First-principles data

V3Mo4(100) slab (I4/mmm), 4.6 Å thick film; DFT (LDA); D(E) averaged from about 0.2 eV below to about 0.2 eV above E_F 1.200 states/eV per atom
YCu3Ga2(10-10) slab (P6_3/mmc), 7.1 Å thick film; DFT-r2SCAN; D(E) averaged from about 0.2 eV below to about 0.2 eV above E_F 0.411 states/eV per atom
Ti2Co2Cu (P4/mbm); DFT-HSE06; D(E) averaged from about 0.2 eV below to about 0.2 eV above E_F 0.483 states/eV per atom
ordered RuGe0.2Si0.8(110) slab (P4/mmm), 6.2 Å thick film; DFT-PBEsol; D(E) averaged from about 0.2 eV below to about 0.2 eV above E_F 0.584 states/eV per atom
TaCo4Al5 (P4/mmm), (101) surface, 11.1 Å film; vdW-DF; D(E) averaged from about 0.2 eV below to about 0.2 eV above E_F 0.654 states/eV per atom
CrB, film with its surfaces parallel to the (100) planes, ~9 Å thick, outermost Cr replaced by Ta; DFT-HSE06; D(E) averaged from about 0.2 eV below to about 0.2 eV above E_F 0.442 states/eV per atom
ScTaGa(100) slab (P4/nmm), 9.7 Å thick film; r2SCAN+D3(BJ)-ATM; D(E) averaged from about 0.2 eV below to about 0.2 eV above E_F 0.823 states/eV per atom
Pt5Ni4(100) slab (C2/m), 8.0 Å thick film; DFT-HSE06; D(E) averaged from about 0.2 eV below to about 0.2 eV above E_F 0.340 states/eV per atom; degree of spin polarisation around E_F -25.25 %; highest spin magnetic moment among all atomic sites 1.407 μB
Ca4FeO5 (I4/m); MS-B86bl (remark: doubtful: the run may have ended in a false, metastable or unconverged electronic or spin state); D(E) averaged from about 0.2 eV below to about 0.2 eV above E_F 0.374 states/eV per atom; degree of spin polarisation around E_F -100 %
Rh2NiZn3 (P-3m1), (10-10) surface, 10.8 Å film; r2SCAN+rVV10; D(E) averaged from about 0.2 eV below to about 0.2 eV above E_F 0.647 states/eV per atom
TiCrIrZn(110) slab (F-43m), 4.3 Å thick film; vdW-DF-cx+SOC; D(E) averaged from about 0.2 eV below to about 0.2 eV above E_F 0.832 states/eV per atom; highest spin magnetic moment among all atomic sites 3.069 μB; magnitude of the largest atomic orbital magnetic moment 0.029 μB
SrCuGe (I4_1md); r2SCAN+D3(BJ); D(E) averaged from about 0.2 eV below to about 0.2 eV above E_F 0.434 states/eV per atom